Calculations on alpha-Zn<sub>2</sub>V<sub>2</sub>O<sub>7</sub> (space group C2/c) (shear strain of +1.5% between the [010] and [100] directions) with GGA-PBEsol (remark: without LO-TO splitting) yield a maximum zone-center phonon frequency (no LO-TO splitting) of 964 1/cm. With RPA@r²SCAN, we obtain for ScZnIn<sub>2</sub> (space group P4/mmm) a formation energy of -0.34 eV per atom. Calculations on CdZn<sub>3</sub>S<sub>4</sub> (space group Amm2) with GGA-PBEsol yield a total (electronic + ionic) dielectric constant of 9.4. With PBEsol+DMFT, we obtain for CuBrCl (space group P2<sub>1</sub>/m) a calculated VBM–CBM gap of 0.00 eV. Calculations on TiSe (space group P6<sub>3</sub>/mmc) (uniaxial strain ∥ [0001]: +0.5%) with r²SCAN yield a N(E) within ~0.2 eV of E<sub>F</sub> of 0.606 states/eV per atom, a mean magnitude of the group velocity on the Fermi surface of 2.418 10⁵ m/s, a strain energy of 0.198 meV/atom and an axial stress under uniaxial loading (tensile positive) of 0.940 GPa. Calculations on In2Al2P3Sb (space group R3m) (-1% biaxial strain in the (11-20) plane) with HSE (remark: without LO-TO splitting) yield a maximum zone-center phonon frequency (no LO-TO splitting) of 449 1/cm. Calculations on YPt2Zn (space group P4/mmm) with r²SCAN yield a formation energy of -0.87 eV per atom. With r²SCAN, we obtain for Pt<sub>3</sub>Cu<sub>2</sub> (space group R-3m) (at a pressure of 16 GPa) a unit cell dimension a of 2.669 Å, a lattice constant c of 31.98 Å, a mass per unit volume of 17.99 g/cm3, an average nearest-neighbour interatomic distance of 2.577 Å, a shortest Cu nearest-neighbour distance of 2.575 Å and a longest center-to-vertex distance in the Cu coordination polyhedron of 2.669 Å. With r²SCAN, we obtain for Mg2Si2PSbAs2 (space group C2) (+3% biaxial strain in the (001) plane) a longest center-to-vertex distance in the P coordination polyhedron of 2.568 Å and an ε<sub>zz</sub> (z normal to the (001) plane) of -2.179 %. With vdW-DF-C09, we obtain for tetragonal CHN (space group I4mm) (at 4.5 GPa) (remark: without LO-TO splitting) a maximum zone-center phonon frequency (no LO-TO splitting) of 2743 1/cm. With BEEF-vdW, we obtain for NbInSn (space group Cmcm) a formation energy of 0.08 eV per atom. Calculations on Mg<sub>3</sub>Ir<sub>2</sub>ZnSi<sub>2</sub> (space group P3m1) with HSE yield a formation energy of -0.65 eV per atom.